Q: What does r²SCAN give for an O atom (bonded to 2 Ga and 1 Zn; 3.74 Å from the defect) at an O vacancy holding one H (charge +1; as H on metal; the missing O was bonded to 2 Ga and 1 Zn; nearest metals Ga at 1.8 Å, Zn at 2.0 Å, Ga at 2.8 Å, Ga at 3.5 Å and Ga at 3.6 Å) in Ga-Zn-O in the amorphous phase (Ga:Zn at. ratio 1:1) (remark: such values missed their lab check; a learned potential made the glass)?
A: The oxygen-17 quadrupolar coupling C_Q is 5.62 MHz and the quadrupolar asymmetry parameter η_Q is 0.15.

Task: estimate the LAK on r2SCAN geometries result for an O atom (bonded to 2 In and 1 Zn; 3.37 Å from the defect) at an O vacancy holding one H (charge +1; as H on metal; the missing O was bonded to 2 In and 2 Zn; nearest metals Zn at 1.7 Å, In at 2.2 Å, In at 2.5 Å, Zn at 2.7 Å and Ga at 3.2 Å) in amorphous phase of In-Ga-Zn-O with 1:1:2 cation stoichiometry (remark: such values missed their lab check; a learned potential made the glass).
Answer: oxygen-17 quadrupolar coupling C_Q 3.98 MHz